Calculated properties

compound & system & functional & remark & ΔE$_{rxn}$ (species adsorbed separately) [eV] \\
\hline
the reaction SiBrN(CH3)2* → N(CH3)2* + SiBr* on Mo/Si-terminated tetragonal MoSi2(110) & - & optB88-vdW//rev-vdW-DF2 & not checked against measurements & 0.29 \\
elementary step SiHCl$_3$* → SiHCl$_2$* + Cl* on the Si-precovered (7.6 per nm²) Si-terminated IrSi(011) surface, axes b < a < c & 1.57 nm² surface supercell & optB88-vdW//rev-vdW-DF2 & not checked against measurements; the surface itself rearranges; a pose with a barely broken bond is lower; an adsorbed state may be short-lived & -1.02 \\